Calculated properties

Mg3RhIr2Sn3 [P-62m, hexagonal] by DFT-r2SCAN => n(Sn 5p) per atom summed over filled states 3.0, DOS-weighted average of E − EF over occupied Sn 5p states -3.64 eV
Pd2CuSn [Pmma, orthorhombic] by DFT-r2SCAN => n(Sn 5p) per atom summed over filled states 2.7, DOS-weighted average of E − EF over occupied Sn 5p states -4.40 eV
CsRb2LaF6 [C2/m] by DFT-r2SCAN => n(La 4f) per atom summed over filled states 0.2, occupied La 4f band centre relative to the VBM -0.56 eV, n(F 2p) per atom summed over filled states 5.7, occupied F 2p band centre relative to the VBM -0.75 eV
IrCuZn3 [C2/m, monoclinic] by DFT-r2SCAN => n(Ir 5d) per atom summed over filled states 8.6, DOS-weighted average of E − EF over occupied Ir 5d states -2.80 eV, n(Cu 3d) per atom summed over filled states 9.8, DOS-weighted average of E − EF over occupied Cu 3d states -3.39 eV, n(Zn 3d) per atom summed over filled states 10, DOS-weighted average of E − EF over occupied Zn 3d states -7.67 eV